Calculated properties

In diffusion along the Σ5(210)[001] STGB in fcc Cu
functional: DFT-r2SCAN
remark: this method missed its lab check
migration energy of the In interstitial or interstitialcy along [001]: 1.27 eV
migration energy of the In interstitial or interstitialcy along [1$\bar{2}$0]: 1.27 eV